Calculated properties

We ran r2SCAN+D3(BJ) on Li₃Ga₃SSe₅ (space group Cm) and found that its volume per atom is 22.1 Å³ per atom. When BaCu₂GeS₃Se (space group P1) (-2% (100) biaxial strain) is calculated with r2SCAN+D3(BJ), the volume per atom is 22.1 Å³ per atom. When SrPbFeBiO₆ (space group F4̄3m) is calculated with DFT-HSE06 (remark: not the ground state; doubtful), the volume per atom is 13.3 Å³ per atom. When Hf₆PtAl₂ (space group P6̄2m) is calculated with HISS, the volume per atom is 20.2 Å³ per atom. We ran r2SCAN+D3(BJ) on NaPt₂Se₃ (space group R3̄m) and found that its volume per atom is 22.3 Å³ per atom. When MoCr₇ (space group I4/mmm) (-2% (001) biaxial strain) is calculated with SCAN+rVV10, the volume per atom is 11.4 Å³ per atom. We ran DFT-r2SCAN on Na4Ag2BrCl5 (space group Cmmm) and found that its volume per atom is 22.4 Å³ per atom. When BaIrRhP₂ (space group I4̄m2) is calculated with r2SCAN-L, the volume per atom is 20.0 Å³ per atom.